Relaxed structures from a DFT study of the reaction SiH2Cl* → SiHCl* + H* (decomposition of an adsorbed fragment; the group's H moves to a surface Si atom that is three or more bonds from its site, and its Si atom bonds to a surface Si atom that is two bonds from its site) at the two atoms of one dimer (Si-SiH2Cl and Si-Cl) on otherwise clean Si(001)-2×1, with one P atom just under the site

They can include metastable forms and reference structures, such as a clean host or a free molecule. Learned potentials proposed many of the starting structures, and made any amorphous part.

A slab (Cl2H34PSi112, net moment 1 μB), relaxed in r2SCAN+rVV10 with the first 64 atoms held:
149
Lattice="15.3748 0 0 0 15.3748 0 0 0 25" pbc="T T F"
H 1.922 0.789 6
H 5.766 0.789 6
H 9.609 0.789 6
H 13.453 0.789 6
H 1.922 3.055 6
H 5.766 3.055 6
H 9.609 3.055 6
H 13.453 3.055 6
H 1.922 4.633 6
H 5.766 4.633 6
H 9.609 4.633 6
H 13.453 4.633 6
H 1.922 6.899 6
H 5.766 6.899 6
H 9.609 6.899 6
H 13.453 6.899 6
H 1.922 8.476 6
H 5.766 8.476 6
H 9.609 8.476 6
H 13.453 8.476 6
H 1.922 10.742 6
H 5.766 10.742 6
H 9.609 10.742 6
H 13.453 10.742 6
H 1.922 12.32 6
H 5.766 12.32 6
H 9.609 12.32 6
H 13.453 12.32 6
H 1.922 14.586 6
H 5.766 14.586 6
H 9.609 14.586 6
H 13.453 14.586 6
Si 1.922 1.922 6.968
Si 5.766 1.922 6.968
Si 9.609 1.922 6.968
Si 13.453 1.922 6.968
Si 1.922 5.766 6.968
Si 5.766 5.766 6.968
Si 9.609 5.766 6.968
Si 13.453 5.766 6.968
Si 1.922 9.609 6.968
Si 5.766 9.609 6.968
Si 9.609 9.609 6.968
Si 13.453 9.609 6.968
Si 1.922 13.453 6.968
Si 5.766 13.453 6.968
Si 9.609 13.453 6.968
Si 13.453 13.453 6.968
Si 0 1.922 8.327
Si 3.844 1.922 8.327
Si 7.687 1.922 8.327
Si 11.531 1.922 8.327
Si 0 5.766 8.327
Si 3.844 5.766 8.327
Si 7.687 5.766 8.327
Si 11.531 5.766 8.327
Si 0 9.609 8.327
Si 3.844 9.609 8.327
Si 7.687 9.609 8.327
Si 11.531 9.609 8.327
Si 0 13.453 8.327
Si 3.844 13.453 8.327
Si 7.687 13.453 8.327
Si 11.531 13.453 8.327
Si 15.337 -0.001 9.696
Si 7.641 3.847 9.691
Si 15.315 3.844 9.683
Si 3.871 3.851 9.698
Si 11.535 3.853 9.703
Si 3.891 7.678 9.666
Si 7.664 7.687 9.664
Si 11.599 7.671 9.674
Si 15.36 7.683 9.683
Si 3.853 11.539 9.673
Si 7.635 11.533 9.673
Si 11.578 11.544 9.661
Si 15.322 11.534 9.676
Si 3.905 15.372 9.689
Si 7.674 15.371 9.701
Si 11.555 15.367 9.716
Si 1.942 0.003 10.938
Si 1.896 3.845 10.946
Si 1.954 7.686 10.942
Si 9.629 7.662 10.907
Si 1.894 11.535 10.942
Si 9.615 11.571 10.892
Si 9.571 3.846 10.996
Si 9.603 15.357 11.026
Si 13.429 3.832 11.14
Si 5.78 7.682 11.098
Si 13.483 7.675 11.135
Si 13.445 11.54 11.129
Si 5.732 11.558 11.107
Si 5.765 3.836 11.16
Si 5.795 15.373 11.153
Si 13.453 15.372 11.168
Si 9.72 9.622 12.104
Si 1.919 1.921 12.271
Si 9.599 1.924 12.333
Si 1.948 5.769 12.275
Si 9.582 5.797 12.305
Si 1.94 9.61 12.265
Si 9.58 13.402 12.339
Si 1.91 13.458 12.268
Si 5.723 9.618 12.446
Si 5.798 5.789 12.549
Si 13.457 5.753 12.541
Si 13.497 9.608 12.514
Si 5.777 1.914 12.57
Si 13.43 1.928 12.577
Si 5.759 13.443 12.569
Si 13.427 13.439 12.573
Si 7.849 9.618 13.426
Si 11.448 9.614 13.692
Si 3.738 1.81 13.801
Si 11.398 1.901 13.84
Si 0.101 2.027 13.803
Si 7.783 2.081 13.843
Si 0.118 5.652 13.809
Si 11.412 5.738 13.788
P 7.811 5.786 13.804
Si 3.77 5.877 13.827
Si 3.759 9.506 13.798
Si 0.127 9.711 13.796
Si 0.095 13.34 13.806
Si 11.386 13.446 13.833
Si 3.725 13.568 13.8
Si 7.752 13.337 13.896
Si 2.872 3.842 14.543
Si 1.005 7.681 14.537
Si 2.862 11.533 14.531
Si 0.982 15.37 14.538
Si 8.645 0.032 14.589
Si 8.394 7.84 14.845
Si 10.63 3.851 14.915
Si 10.79 7.71 14.897
Si 8.428 11.278 14.997
Si 10.823 11.461 14.99
Si 10.867 15.36 15.12
Si 3.208 0.002 15.266
Si 0.647 3.838 15.262
Si 8.235 3.966 15.297
Si 3.234 7.699 15.269
Si 0.64 11.523 15.257
H 6.079 9.525 16.139
Si 7.554 9.502 16.374
H 11.354 11.381 16.38
Cl 11.456 7.793 16.863
Cl 7.859 9.413 18.408

A slab (Cl2H36PSi112, net moment 1 μB), relaxed in r2SCAN+rVV10 with the first 64 atoms held:
151
Lattice="15.3748 0 0 0 15.3748 0 0 0 25" pbc="T T F"
H 1.922 0.789 6
H 5.766 0.789 6
H 9.609 0.789 6
H 13.453 0.789 6
H 1.922 3.055 6
H 5.766 3.055 6
H 9.609 3.055 6
H 13.453 3.055 6
H 1.922 4.633 6
H 5.766 4.633 6
H 9.609 4.633 6
H 13.453 4.633 6
H 1.922 6.899 6
H 5.766 6.899 6
H 9.609 6.899 6
H 13.453 6.899 6
H 1.922 8.476 6
H 5.766 8.476 6
H 9.609 8.476 6
H 13.453 8.476 6
H 1.922 10.742 6
H 5.766 10.742 6
H 9.609 10.742 6
H 13.453 10.742 6
H 1.922 12.32 6
H 5.766 12.32 6
H 9.609 12.32 6
H 13.453 12.32 6
H 1.922 14.586 6
H 5.766 14.586 6
H 9.609 14.586 6
H 13.453 14.586 6
Si 1.922 1.922 6.968
Si 5.766 1.922 6.968
Si 9.609 1.922 6.968
Si 13.453 1.922 6.968
Si 1.922 5.766 6.968
Si 5.766 5.766 6.968
Si 9.609 5.766 6.968
Si 13.453 5.766 6.968
Si 1.922 9.609 6.968
Si 5.766 9.609 6.968
Si 9.609 9.609 6.968
Si 13.453 9.609 6.968
Si 1.922 13.453 6.968
Si 5.766 13.453 6.968
Si 9.609 13.453 6.968
Si 13.453 13.453 6.968
Si 0 1.922 8.327
Si 3.844 1.922 8.327
Si 7.687 1.922 8.327
Si 11.531 1.922 8.327
Si 0 5.766 8.327
Si 3.844 5.766 8.327
Si 7.687 5.766 8.327
Si 11.531 5.766 8.327
Si 0 9.609 8.327
Si 3.844 9.609 8.327
Si 7.687 9.609 8.327
Si 11.531 9.609 8.327
Si 0 13.453 8.327
Si 3.844 13.453 8.327
Si 7.687 13.453 8.327
Si 11.531 13.453 8.327
Si 3.897 0 9.684
Si 7.661 0.001 9.696
Si 11.548 0.005 9.713
Si 15.336 0 9.696
Si 3.865 3.84 9.679
Si 7.648 3.839 9.666
Si 11.591 3.839 9.661
Si 15.346 3.843 9.675
Si 3.883 7.689 9.663
Si 7.665 7.69 9.662
Si 11.598 7.693 9.674
Si 15.343 7.689 9.679
Si 3.869 11.533 9.699
Si 7.654 11.532 9.703
Si 11.542 11.524 9.703
Si 15.316 11.53 9.688
Si 9.622 3.805 10.893
Si 1.938 7.694 10.927
Si 9.627 7.746 10.907
Si 1.94 15.372 10.941
Si 9.589 0 11.014
Si 1.917 3.848 10.96
Si 1.895 11.531 10.957
Si 9.592 11.521 11.007
Si 5.759 3.796 11.111
Si 13.465 3.837 11.115
Si 5.775 7.726 11.089
Si 13.472 7.708 11.145
Si 13.431 11.524 11.149
Si 5.778 15.365 11.149
Si 5.76 11.546 11.153
Si 13.446 15.364 11.161
Si 9.722 5.771 12.09
Si 1.919 1.916 12.274
Si 9.567 1.958 12.31
Si 1.932 5.784 12.257
Si 1.871 9.6 12.262
Si 9.585 9.584 12.334
Si 9.58 13.447 12.345
Si 1.909 13.459 12.285
Si 5.764 5.768 12.413
Si 13.452 1.933 12.542
Si 13.515 5.757 12.503
Si 5.765 9.609 12.541
Si 5.761 1.909 12.57
Si 13.419 9.613 12.58
Si 13.413 13.44 12.573
Si 5.771 13.458 12.585
P 7.88 5.765 13.416
Si 11.454 5.765 13.682
Si 3.721 9.576 13.746
Si 3.731 1.785 13.814
Si 0.102 2.019 13.803
Si 11.413 1.971 13.784
Si 0.154 5.712 13.791
Si 3.786 5.806 13.777
Si 7.755 9.565 13.842
Si 0.1 9.655 13.799
Si 11.376 9.693 13.835
Si 0.077 13.344 13.811
Si 3.729 13.575 13.818
Si 7.774 1.929 13.852
Si 11.403 13.292 13.865
Si 7.786 13.475 13.858
Si 2.834 3.804 14.527
Si 2.803 11.568 14.539
Si 0.972 15.362 14.55
Si 10.532 15.332 14.564
Si 10.761 3.92 14.948
Si 8.355 4.046 14.894
Si 8.381 7.479 14.889
Si 10.799 7.659 14.891
Si 0.664 7.685 14.98
Si 3.07 7.696 15.007
Si 8.519 11.503 14.951
Si 8.315 0.027 15.175
Si 0.624 3.86 15.22
Si 0.593 11.505 15.224
Si 10.892 11.483 15.334
Si 3.198 15.37 15.288
H 6.077 5.783 16.256
H 11.226 3.984 16.362
Si 7.567 5.769 16.365
H 0.169 7.664 16.388
H 3.645 7.701 16.382
Cl 11.438 7.51 16.866
Cl 8.052 5.754 18.357

A slab (Cl2H34PSi112, net moment 1 μB), relaxed in r2SCAN+rVV10 with the first 64 atoms held:
149
Lattice="15.3748 0 0 0 15.3748 0 0 0 25" pbc="T T F"
H 1.922 0.789 6
H 5.766 0.789 6
H 9.609 0.789 6
H 13.453 0.789 6
H 1.922 3.055 6
H 5.766 3.055 6
H 9.609 3.055 6
H 13.453 3.055 6
H 1.922 4.633 6
H 5.766 4.633 6
H 9.609 4.633 6
H 13.453 4.633 6
H 1.922 6.899 6
H 5.766 6.899 6
H 9.609 6.899 6
H 13.453 6.899 6
H 1.922 8.476 6
H 5.766 8.476 6
H 9.609 8.476 6
H 13.453 8.476 6
H 1.922 10.742 6
H 5.766 10.742 6
H 9.609 10.742 6
H 13.453 10.742 6
H 1.922 12.32 6
H 5.766 12.32 6
H 9.609 12.32 6
H 13.453 12.32 6
H 1.922 14.586 6
H 5.766 14.586 6
H 9.609 14.586 6
H 13.453 14.586 6
Si 1.922 1.922 6.968
Si 5.766 1.922 6.968
Si 9.609 1.922 6.968
Si 13.453 1.922 6.968
Si 1.922 5.766 6.968
Si 5.766 5.766 6.968
Si 9.609 5.766 6.968
Si 13.453 5.766 6.968
Si 1.922 9.609 6.968
Si 5.766 9.609 6.968
Si 9.609 9.609 6.968
Si 13.453 9.609 6.968
Si 1.922 13.453 6.968
Si 5.766 13.453 6.968
Si 9.609 13.453 6.968
Si 13.453 13.453 6.968
Si 0 1.922 8.327
Si 3.844 1.922 8.327
Si 7.687 1.922 8.327
Si 11.531 1.922 8.327
Si 0 5.766 8.327
Si 3.844 5.766 8.327
Si 7.687 5.766 8.327
Si 11.531 5.766 8.327
Si 0 9.609 8.327
Si 3.844 9.609 8.327
Si 7.687 9.609 8.327
Si 11.531 9.609 8.327
Si 0 13.453 8.327
Si 3.844 13.453 8.327
Si 7.687 13.453 8.327
Si 11.531 13.453 8.327
Si 3.9 0.001 9.683
Si 7.661 0.002 9.694
Si 11.547 0.005 9.714
Si 15.338 -0.001 9.694
Si 3.868 3.84 9.679
Si 7.654 3.838 9.669
Si 11.59 3.839 9.661
Si 15.35 3.843 9.676
Si 3.874 7.69 9.665
Si 7.659 7.69 9.66
Si 11.594 7.693 9.675
Si 15.342 7.689 9.68
Si 3.869 11.533 9.699
Si 7.653 11.533 9.7
Si 11.542 11.525 9.701
Si 15.319 11.529 9.689
Si 9.628 3.801 10.903
Si 1.931 7.694 10.938
Si 9.62 7.742 10.906
Si 1.943 15.372 10.938
Si 9.588 0.003 11.013
Si 1.921 3.847 10.963
Si 1.899 11.532 10.961
Si 9.591 11.521 11.003
Si 5.763 3.796 11.109
Si 13.466 3.835 11.113
Si 5.769 7.728 11.085
Si 13.469 7.707 11.144
Si 13.432 11.526 11.145
Si 5.781 15.368 11.149
Si 5.762 11.549 11.151
Si 13.448 15.363 11.157
Si 9.717 5.77 12.097
Si 1.927 1.914 12.272
Si 9.57 1.957 12.328
Si 1.932 5.783 12.268
Si 1.873 9.601 12.274
Si 9.583 9.583 12.327
Si 9.583 13.448 12.34
Si 1.914 13.461 12.283
Si 5.762 5.769 12.407
Si 13.464 1.931 12.538
Si 13.509 5.755 12.5
Si 5.763 9.612 12.537
Si 5.767 1.911 12.573
Si 13.413 9.615 12.574
Si 13.418 13.441 12.569
Si 5.773 13.46 12.585
P 7.868 5.766 13.414
Si 11.457 5.761 13.687
Si 3.737 1.783 13.813
Si 0.111 2.015 13.799
Si 11.437 1.959 13.794
Si 0.14 5.699 13.792
Si 3.792 5.804 13.777
Si 3.726 9.58 13.751
Si 7.752 9.558 13.836
Si 0.084 9.671 13.798
Si 11.374 9.687 13.83
Si 0.081 13.349 13.806
Si 3.733 13.578 13.819
Si 7.774 1.931 13.865
Si 11.405 13.297 13.853
Si 7.79 13.491 13.855
Si 2.84 3.801 14.517
Si 2.806 11.573 14.534
Si 0.982 15.362 14.543
Si 10.543 15.335 14.572
Si 10.757 3.909 14.916
Si 8.364 4.049 14.897
Si 8.381 7.476 14.887
Si 0.682 7.688 14.903
Si 10.799 7.656 14.894
Si 8.528 11.506 14.919
Si 3.068 7.695 15.002
Si 8.321 0.029 15.187
Si 0.631 3.851 15.216
Si 0.594 11.516 15.222
Si 10.886 11.486 15.31
Si 3.205 15.371 15.292
H 6.085 5.777 16.252
Si 7.575 5.769 16.366
H 3.628 7.698 16.382
Cl 11.426 7.52 16.872
Cl 8.051 5.761 18.36
